DFT results

Calculations on the Te$_\text{P}$ defect (site 2 of 4) in Al5 In1 P4 Sb2 (P1) (substituted fraction x = 1/12) with DFT (r2SCAN) yield a substitutional energy of 1.31 eV.

With DFT-LDA, we obtain for the As$_\text{Te}$ defect in Cd3 Pb1 Se3 Te1 (Pmm2) (substituted fraction x = 1/4) (remark: doubtful: it includes the strain energy of another functional's geometry) a substitutional energy of 1.28 eV.

Calculations on the Co$_\text{Ni}$ defect in Ni2 Pd1 S4 (I4$_1$/amd) (substituted fraction x = 1/8) with AM05 (remark: doubtful: it includes the strain energy of another functional's geometry) yield a substitutional energy of -0.52 eV.

With r2SCAN+SOC, we obtain for the Ge$_\text{Al}$ defect (site 2 of 7) in Al4 W1 (Cm) (substituted fraction x = 1/24) (remark: doubtful: it includes the strain energy of another functional's geometry) a substitutional energy of 0.53 eV.

Calculations on the Te$_\text{S}$ defect (site 2 of 2) in a sheet of I2 S2 Zr1 (substituted fraction x = 1/12) with DFT-LDA (remark: doubtful: it includes the strain energy of another functional's geometry) yield a substitutional energy of 0.94 eV.

Calculations on the Mg$_\text{Nb}$ defect in MAX-phase niobium gallium carbide (substituted fraction x = 1/16) with hybrid DFT (HSE06) yield a substitutional energy of 1.71 eV.

With DFT (r2SCAN), we obtain for the Bi$_\text{Sn}$ defect (site 3 of 3) in Fe6 Sc1 Sn6 (P6/mmm) (substituted fraction x = 1/18) a substitutional energy of 0.66 eV.

With hybrid DFT (HSE06), we obtain for Sr substituting for La in LaPt2Ag3 (P6/mmm) (1 in 6) a substitutional energy of 0.91 eV.

Calculations on Co substituting for Ni in Ni3In (P63/mmc) (1 in 18) with DFT (r2SCAN) (remark: doubtful) yield a substitutional energy of 0.37 eV.

With DFT (PBEsol), we obtain for the In$_\text{Zn}$ defect in O1 Sb2 Sr2 Zn2 (P6$_3$/mmc) (substituted fraction x = 1/12) a substitutional energy of 1.14 eV.

Calculations on the Sb$_\text{Te}$ defect (site 1 of 3) in Nb1 S5 Te3 W3 (P3m1) (substituted fraction x = 1/12) with hybrid DFT (HSE06) (remark: doubtful: it includes the strain energy of another functional's geometry) yield a substitutional energy of 1.14 eV.

With hybrid DFT (HSE06), we obtain for In substituting for Au in BaAu3Ga2 (P6/mmm) (1 in 18) a substitutional energy of 0.29 eV.

Calculations on Cd substituting for Sb in Pt5SnSb (P4/mmm) (1 in 4) with DFT (r2SCAN) yield a substitutional energy of 0.28 eV.

With r2SCAN+SOC, we obtain for the Hf$_\text{Y}$ defect in La5 Sb8 Y3 (R$\bar{3}$m) (substituted fraction x = 1/6) (remark: doubtful: it includes the strain energy of another functional's geometry) a substitutional energy of 1.85 eV.

Calculations on Mo substituting for Ti in ZrTi2V3C6 (C2/m) (1 in 4) with BEEF-vdW (remark: doubtful: it includes the strain energy of another functional's geometry) yield a substitutional energy of 1.74 eV.

Calculations on the Cd$_\text{Zn}$ defect in Ba1 Pb1 Zn1 (P6$_3$/mmc) (substituted fraction x = 1/8) with WC (remark: doubtful: it includes the strain energy of another functional's geometry) yield a substitutional energy of -0.11 eV.